Computed values

Q: What does r2SCAN+rVV10 give for hexafluoroacetylacetone (enol) adsorbed on Mo(110), with half a layer of O in threefold hollows (2×1) (coverage 0.89 per nm², intact) (remark: at best metastable, as a reacted form is lower in r2SCAN+rVV10)?
A: The min. d(C–Mo), adsorbate C to surface Mo is 2.38 Å, the min. d(O–Mo), adsorbate O to surface Mo is 2.13 Å, the largest Δd(C-O) on adsorption is 0.148 Å, the largest change in C–C bond distance upon adsorption is 0.118 Å and the largest Δd(O-H) on adsorption is -0.029 Å.